Calculated properties

SrEuAl₈ in Cmmm was studied in PET-OMat-S (machine-learned potential), where its enthalpy of formation equals -0.27 eV atom⁻¹.
Within PET-MAD-S 1.6 (machine-learned potential), YAlN₂ in P4̄m2 is found to have an enthalpy of formation of -1.45 eV atom⁻¹.